Task: estimate the r2SCAN meta-GGA result for trigonal AlRe8Ti3 in P3m1, #156.
Answer: unit-cell parameter a 5.148 Å, c 8.375 Å, crystal density 14.34 g/cc, mean NN distance 2.661 Å and mean separation ⟨d⟩ between titanium and its 16 closest neighbors 3.045 Å

Q: What does r2SCAN meta-GGA give for Se replacing O in monoclinic SbFeO2F2 in C2/c, #15 (on 1 of 12 sublattice sites)?
A: The unit-cell parameter a is 12.24 Å, the unit-cell edge length b is 5.039 Å, the c is 5.590 Å, the mean dopant–neighbour distance over the 3 closest atoms is 2.519 Å and the relative change in volume per atom is 5.587 %.

Task: estimate the r2SCAN meta-GGA result for Ga substituting for In (7-fold site) in Pt3In4 in R-3m (1 in 16).
Answer: unit-cell parameter a 4.179 Å, c 28.86 Å, mean dopant–neighbour distance over the 7 closest atoms 2.745 Å and relative change in volume per atom -1.300 %

Q: What does HSE06 hybrid DFT give for Ba2Y2O5 in C2/m?
A: The unit-cell parameter a is 12.33 Å, the unit-cell edge length b is 4.278 Å, the c is 7.089 Å, the crystal density is 5.692 g/cc, the mean NN distance is 2.342 Å and the lattice angle β of the conventional cell is 123.8 deg.

Q: What does r2SCAN meta-GGA give for trigonal PbSe (lead selenide) in P-3m1, #164?
A: The unit-cell parameter a is 4.273 Å and the c is 7.558 Å.

Task: estimate the r2SCAN+D3(BJ) result for Nb substituting for Ta in ZrTaSe2Te2 in P-3m1 (14.3% Nb) (remark: doubtful: the cells may differ in a second way, such as a distortion that only some of them made, so their differences needn't come from the stated change).
Answer: unit-cell parameter a 3.742 Å, c 13.00 Å, mean dopant–neighbour distance over the 6 closest atoms 2.848 Å and relative change in volume per atom 0.520 %

Q: What does DFT (PBEsol) give for rhombohedral ScK3Cl6 in R-3, #148?
A: The unit-cell parameter a is 7.640 Å and the c is 17.69 Å.

Task: estimate the r2SCAN meta-GGA result for tetragonal Zn2RuY in I4/mmm, #139.
Answer: unit-cell parameter a 4.042 Å, c 8.192 Å, crystal density 7.957 g/cc, mean NN distance 2.858 Å and minimum nearest-neighbour distance 2.858 Å

Task: estimate the r2SCAN meta-GGA result for Ti substituting for Nb (site 4 of 4) in MgNb4O10 in P1 (1 in 8).
Answer: unit-cell parameter a 5.028 Å, unit-cell edge length b 5.587 Å, c 6.874 Å, mean dopant–neighbour distance over the 6 closest atoms 2.015 Å and relative change in volume per atom -1.155 %

Q: What does r2SCAN meta-GGA give for P substituting for Te in AuSbTe in C2/c (1 in 12)?
A: The unit-cell parameter a is 11.99 Å, the unit-cell edge length b is 4.735 Å, the c is 12.51 Å, the mean dopant–neighbour distance over the 6 closest atoms is 3.081 Å and the relative change in volume per atom is -1.581 %.

Task: estimate the r2SCAN meta-GGA result for W2Mo2GeSi7 in P4mm.
Answer: unit-cell parameter a 3.222 Å and c 15.71 Å

Task: estimate the r2SCAN meta-GGA result for tetragonal AuO in I4_1/a, #88.
Answer: unit-cell parameter a 6.819 Å and c 9.826 Å

Task: estimate the HSE06 hybrid DFT result for P replacing O (site 5 of 5) in monoclinic Lu2Si2O7 (lutetium pyrosilicate) in P2_1/m, #11 (on 1 of 28 sublattice sites).
Answer: unit-cell parameter a 5.120 Å, unit-cell edge length b 7.993 Å, c 7.306 Å, mean shortest interatomic distance from the doping site 2.087 Å and relative change in volume per atom 2.739 %

Q: What does r2SCAN meta-GGA give for monoclinic TiHfSiGe in P2_1/m, #11?
A: The unit-cell parameter a is 5.179 Å, the unit-cell edge length b is 3.694 Å, the c is 7.338 Å, the crystal density is 8.257 g/cc, the mean NN distance is 2.565 Å and the lattice angle β of the conventional cell is 110.4 deg.

Task: estimate the r2SCAN meta-GGA result for monoclinic Ga4In4P7As in Cm, #8.
Answer: unit-cell parameter a 13.42 Å, unit-cell edge length b 4.036 Å and c 13.97 Å

Q: What does r2SCAN meta-GGA give for Br replacing Te (site 1 of 6) in a sheet of BiSc2SbTe6 (on 1 of 12 sublattice sites)?
A: The unit-cell parameter a is 4.275 Å, the unit-cell edge length b is 7.308 Å, the height difference Δz between the highest and lowest atoms is 7.268 Å, the mean dopant–neighbour distance over the 3 closest atoms is 2.850 Å and the relative variation of the area per atom is -0.719 %.

Task: estimate the r2SCAN meta-GGA result for P replacing Se (next to 3 Cu and 1 Hf) in triclinic HfCu2Se2Te in P-1, #2 (on 1 of 8 sublattice sites).
Answer: unit-cell parameter a 3.914 Å, unit-cell edge length b 7.176 Å, c 10.14 Å, mean dopant–neighbour distance over the 4 closest atoms 2.322 Å and relative change in volume per atom -1.021 %

Task: estimate the DFT (PBEsol) result for a film with its surfaces parallel to the (100) planes of SnLaMg2Ge (thickness t ≈ 9 Å).
Answer: unit-cell parameter a 4.412 Å, unit-cell edge length b 12.30 Å, mean NN distance 2.801 Å and height difference Δz between the highest and lowest atoms 7.377 Å

Task: estimate the r2SCAN meta-GGA result for Zn replacing Pt in orthorhombic PtHfSi in Pnma, #62 (on 1 of 8 sublattice sites).
Answer: unit-cell parameter a 6.545 Å, unit-cell edge length b 3.899 Å, c 7.521 Å, mean dopant–neighbour distance over the 12 closest atoms 2.820 Å and relative change in volume per atom -0.035 %

Task: estimate the r2SCAN meta-GGA result for Y on a lattice site in gray antimony (Sb) (3.12% Y substitution).
Answer: unit-cell parameter a 4.344 Å, c 11.53 Å, mean dopant–neighbour distance over the 6 closest atoms 3.166 Å and relative change in volume per atom -0.560 %

Q: What does r2SCAN meta-GGA give for S substituting for O in pyrite-type PbO2 in Pa-3 (1 in 32)?
A: The unit-cell parameter a is 5.398 Å, the mean dopant–neighbour distance over the 3 closest atoms is 2.540 Å and the relative change in volume per atom is 1.765 %.

Task: estimate the r2SCAN meta-GGA result for monoclinic Al2GaLa2Si3 in Pm, #6 (remark: doubtful: the k-mesh, or the interpolation on it, may be too coarse).
Answer: unit-cell parameter a 6.503 Å, unit-cell edge length b 4.512 Å and c 6.509 Å

Task: estimate the r2SCAN meta-GGA result for Pd replacing Au in tetragonal Zn6AuMn in P4/mmm, #123 (on 1 of 4 sublattice sites).
Answer: unit-cell parameter a 3.960 Å, c 7.260 Å, mean dopant–neighbour distance over the 12 closest atoms 2.709 Å and relative change in volume per atom -0.848 %

Q: What does r2SCAN meta-GGA give for P substituting for Ga in hexagonal InGaO3 in P63/mmc (16.7% P)?
A: The unit-cell parameter a is 3.363 Å, the c is 11.99 Å, the mean dopant–neighbour distance over the 5 closest atoms is 1.678 Å and the relative change in volume per atom is 1.384 %.